First-principles data

[r²SCAN] V_O with added H near the a-Al2O3/a-SiO2 interface, in the amorphous SiO2, 0.5 Å away from interface 1 (remark: one site in one model; shallow levels aren't counted; the passivant doesn't stay bonded at the defect; includes a wider rearrangement of the stack; its depth differs with its charge): equilibrium trap charge state with E_F at E_v of a-Al2O3 = 3 e, stable charge q with the Fermi energy at the amorphous Al2O3 conduction-band edge = -1 e